First-principles data

According to PBE, O on the N site (next to 2 Hf and 4 Zr) in ordered Hf0.5Zr0.5N (C2/m) (with 25% oxygen) has a density of electronic states g(E) within roughly 0.4 eV on either side of the Fermi level of 0.344 states/eV per atom.